Simulation summary

| Crystal | Symmetry | System | Method | Remark | Result |
|---|---|---|---|---|---|
| CrIr7 | Fm-3m, no. 225 | Au_Ir defect (next to 12 Ir), 1 out of 28 | LDA | doubtful | total magnetization of the cell 4.19 μ_B |
| Mg2HgSe3 | Cc, no. 9 | (010) facet, 19.1 Å thick film | r2SCAN+SOC | doubtful: it includes the strain energy of another functional's geometry | specific surface energy 0.37 J/m^2 |
| MgTl2SiTe4 | I-42m | - | GGA-PBEsol | - | E_f -0.36 eV/atom |
| Ti2W | I4/mmm, no. 139 | - | optB88-vdW | doubtful: it includes the strain energy of another functional's geometry | E_f 0.04 eV/atom |